Calculated properties

## ScMnCo₂Si₂ [Pmn2₁]
r²SCAN results
FM stabilisation energy with both spin configurations on a common structure: 25.1 meV per magnetic atom
change in E_AFM − E_FM per 1% volume expansion: 0.17 meV per magnetic atom
(V_↑↑ − V_↑↓)/V_↑↓: 0.05 %
ratio of magnetic moment magnitudes, parallel to antiparallel spin order: 0.92

## ThCo₂Si₂ [I4/mmm]
r²SCAN results
FM stabilisation energy with both spin configurations on a common structure: 7.5 meV per magnetic atom
change in E_AFM − E_FM per 1% volume expansion: -0.97 meV per magnetic atom
(V_↑↑ − V_↑↓)/V_↑↓: -0.26 %
ratio of magnetic moment magnitudes, parallel to antiparallel spin order: 1.02

## MgMn₂Ni₃Ge₃ [Pnma]
r²SCAN results
FM stabilisation energy with both spin configurations on a common structure: -25.5 meV per magnetic atom
change in E_AFM − E_FM per 1% volume expansion: -1.94 meV per magnetic atom
(V_↑↑ − V_↑↓)/V_↑↓: -0.44 %
ratio of magnetic moment magnitudes, parallel to antiparallel spin order: 0.98

## La₂CuRhO₆ [R3̄]
r2SCAN+rVV10 results
FM stabilisation energy with both spin configurations on a common structure: 27.7 meV per magnetic atom
change in E_AFM − E_FM per 1% volume expansion: 0.35 meV per magnetic atom
(V_↑↑ − V_↑↓)/V_↑↓: 0.05 %
ratio of magnetic moment magnitudes, parallel to antiparallel spin order: 1.21

## FeAlO₃ [R3̄]
r2SCAN+U results
FM stabilisation energy with both spin configurations on a common structure: -13.4 meV per magnetic atom
change in E_AFM − E_FM per 1% volume expansion: 0.36 meV per magnetic atom
ratio of magnetic moment magnitudes, parallel to antiparallel spin order: 1.00
(V_↑↑ − V_↑↓)/V_↑↓: 0.05 %
absolute change in the FM–AFM energy difference for a 1% volume increase: 0.36 meV per magnetic atom
abs(ΔV/V) required for degeneracy of the parallel and antiparallel spin configurations: 37.1 %

## La₂Co₂O₃Se₂ [I4/mmm]
r²SCAN results
FM stabilisation energy with both spin configurations on a common structure: -48.3 meV per magnetic atom
change in E_AFM − E_FM per 1% volume expansion: -0.72 meV per magnetic atom
ratio of magnetic moment magnitudes, parallel to antiparallel spin order: 1.02
(V_↑↑ − V_↑↓)/V_↑↓: -0.19 %
absolute change in the FM–AFM energy difference for a 1% volume increase: 0.72 meV per magnetic atom
abs(ΔV/V) required for degeneracy of the parallel and antiparallel spin configurations: 49.9 %

## Cr₂S₃ [Pbcn]
r²SCAN results
FM stabilisation energy with both spin configurations on a common structure: 34.1 meV per magnetic atom
change in E_AFM − E_FM per 1% volume expansion: 0.44 meV per magnetic atom
(V_↑↑ − V_↑↓)/V_↑↓: 0.16 %
ratio of magnetic moment magnitudes, parallel to antiparallel spin order: 1.02

## Ba₂CoTaO₆ [I4/mmm]
r2SCAN+U results
FM stabilisation energy with both spin configurations on a common structure: -28.5 meV per magnetic atom
change in E_AFM − E_FM per 1% volume expansion: 1.30 meV per magnetic atom
(V_↑↑ − V_↑↓)/V_↑↓: 0.11 %
ratio of magnetic moment magnitudes, parallel to antiparallel spin order: 1.01

## Cu₂FeVO₄ [P2₁/m]
r2SCAN+U results
FM stabilisation energy with both spin configurations on a common structure: -35.9 meV per magnetic atom
change in E_AFM − E_FM per 1% volume expansion: 3.35 meV per magnetic atom
(V_↑↑ − V_↑↓)/V_↑↓: 0.75 %
ratio of magnetic moment magnitudes, parallel to antiparallel spin order: 1.02
−Δ(E_FM − E_AFM)/(E_FM − E_AFM) for a 1% volume increase: 9.3 %
stabilisation energy of antiparallel over parallel spin order on the same fixed structure: 36 meV per magnetic atom

## ScMnBe₄ [F4̄3m]
r²SCAN results
FM stabilisation energy with both spin configurations on a common structure: 79.8 meV per magnetic atom
change in E_AFM − E_FM per 1% volume expansion: -6.15 meV per magnetic atom
(V_↑↑ − V_↑↓)/V_↑↓: -1.42 %
ratio of magnetic moment magnitudes, parallel to antiparallel spin order: 1.02

## GdOF [Pnma]
r²SCAN results
FM stabilisation energy with both spin configurations on a common structure: -2.0 meV per magnetic atom
change in E_AFM − E_FM per 1% volume expansion: 0.03 meV per magnetic atom
(V_↑↑ − V_↑↓)/V_↑↓: 0.01 %
ratio of magnetic moment magnitudes, parallel to antiparallel spin order: 1.00

## SrCrAcO₄ [I4mm]
r2SCAN+U results
FM stabilisation energy with both spin configurations on a common structure: -79.9 meV per magnetic atom
change in E_AFM − E_FM per 1% volume expansion: 3.79 meV per magnetic atom
ratio of magnetic moment magnitudes, parallel to antiparallel spin order: 1.01
(V_↑↑ − V_↑↓)/V_↑↓: 0.41 %
−Δ(E_FM − E_AFM)/(E_FM − E_AFM) for a 1% volume increase: 4.7 %
stabilisation energy of antiparallel over parallel spin order on the same fixed structure: 80 meV per magnetic atom

## Co₃(PO₄)₂(OH)₂ [P1̄]
r2SCAN+U results
FM stabilisation energy with both spin configurations on a common structure: -26.6 meV per magnetic atom
change in E_AFM − E_FM per 1% volume expansion: 0.98 meV per magnetic atom
(V_↑↑ − V_↑↓)/V_↑↓: 0.16 %
ratio of magnetic moment magnitudes, parallel to antiparallel spin order: 1.00

## quaternary Heusler TaFeCoAl
r²SCAN results
FM stabilisation energy with both spin configurations on a common structure: -84.8 meV per magnetic atom
change in E_AFM − E_FM per 1% volume expansion: -5.82 meV per magnetic atom
(V_↑↑ − V_↑↓)/V_↑↓: -1.70 %
ratio of magnetic moment magnitudes, parallel to antiparallel spin order: 0.62

## CsNiI₃ [P6₃/mmc]
r2SCAN+rVV10 results
FM stabilisation energy with both spin configurations on a common structure: -18.6 meV per magnetic atom
change in E_AFM − E_FM per 1% volume expansion: 1.59 meV per magnetic atom
ratio of magnetic moment magnitudes, parallel to antiparallel spin order: 1.01
(V_↑↑ − V_↑↓)/V_↑↓: 0.78 %
−Δ(E_FM − E_AFM)/(E_FM − E_AFM) for a 1% volume increase: 8.6 %
stabilisation energy of antiparallel over parallel spin order on the same fixed structure: 19 meV per magnetic atom

## NaFeO2 [I-42d]
r2SCAN+U results
FM stabilisation energy with both spin configurations on a common structure: -299.4 meV per magnetic atom
change in E_AFM − E_FM per 1% volume expansion: 2.19 meV per magnetic atom
(V_↑↑ − V_↑↓)/V_↑↓: 0.94 %
ratio of magnetic moment magnitudes, parallel to antiparallel spin order: 1.03

## CoTcO₃ [P1]
r²SCAN results
FM stabilisation energy with both spin configurations on a common structure: -190.1 meV per magnetic atom
change in E_AFM − E_FM per 1% volume expansion: 7.96 meV per magnetic atom
(V_↑↑ − V_↑↓)/V_↑↓: 2.20 %
ratio of magnetic moment magnitudes, parallel to antiparallel spin order: 1.08

## Sr₂CrZn₂As₂O₂ [I4/mmm]
r²SCAN results
FM stabilisation energy with both spin configurations on a common structure: -119.7 meV per magnetic atom
change in E_AFM − E_FM per 1% volume expansion: 3.27 meV per magnetic atom
(V_↑↑ − V_↑↓)/V_↑↓: 0.46 %
ratio of magnetic moment magnitudes, parallel to antiparallel spin order: 1.02
absolute change in the FM–AFM energy difference for a 1% volume increase: 3.27 meV per magnetic atom
abs(ΔV/V) required for degeneracy of the parallel and antiparallel spin configurations: 36.3 %

## Ag2AlCrO4 [P-3m1]
r2SCAN+U results
FM stabilisation energy with both spin configurations on a common structure: -26.4 meV per magnetic atom
change in E_AFM − E_FM per 1% volume expansion: 4.35 meV per magnetic atom
(V_↑↑ − V_↑↓)/V_↑↓: 0.45 %
ratio of magnetic moment magnitudes, parallel to antiparallel spin order: 1.02
−Δ(E_FM − E_AFM)/(E_FM − E_AFM) for a 1% volume increase: 16.5 %
stabilisation energy of antiparallel over parallel spin order on the same fixed structure: 26 meV per magnetic atom